Calculated properties

Calculations on Ge-H scission by H2O (aq., Ge(SiH₃)₃-H cluster for SiGe) (extra explicit H2O: 3, medium: pure water, mechanism: direct with no adduct) with ωB97M-V/SMD//B3LYP-D4 (remark: this method missed its lab check; ωB97M-V's barriers for Ge and SiGe are far above those from measured etch rates) yield a Gibbs free energy barrier at 25 °C (largest rise from the reactants or any preceding minimum) of 196.5 kJ/mol and a log10 of the pseudo-first-order Eyring rate constant per bond in s⁻¹ at 25 °C in pure water of -21.6.
With ωB97M-V/C-PCM//B3LYP-D4, we obtain for the aqueous GeCl₂(OH)-OGeH₃ + HF₂⁻ reaction (Ge–O cleavage, GeO₂ cluster model) (+3 explicit H2O, 1 M etchant, associative route, 2nd alternative to the lowest route found) (remark: this method missed its lab check) a Gibbs free energy barrier at 25 °C (largest rise from the reactants or any preceding minimum) of 31.0 kJ/mol.
Calculations on aqueous Ge-O scission with H₂O₂ as the etching species (no O-O cleavage, GeCl₂(OH)-OGeH₃ cluster for GeO₂) (3 additional explicit water molecules, 1 M etchant, associative mechanism) with LC-ωPBE-D3(BJ)/SMD//B3LYP-D4 (remark: this method missed its lab check) yield a Gibbs free energy barrier at 25 °C (largest rise from the reactants or any preceding minimum) of 62.2 kJ/mol and a log₁₀(k_TST/s⁻¹) per bond (25 °C, [etchant] = 1 M) of 1.9.
With r2SCAN-D4/SMD//B3LYP-D4, we obtain for the aqueous cleavage of the Si-H bond of Si(SiH3)(NH2)(OH)-H (a cluster model of silicon with nitrogen) by HF (3 further explicit waters, etchant at 1 mol/L, associative path) (remark: this method missed its lab check; probably overstates the barrier, as another protonated group would leave first) a maximum Gibbs energy rise from the reactants or any on- or off-path minimum to a later transition state at 25 °C of 86.1 kJ/mol and a log₁₀(k_TST/s⁻¹) per bond (25 °C, [etchant] = 1 M) of -2.3.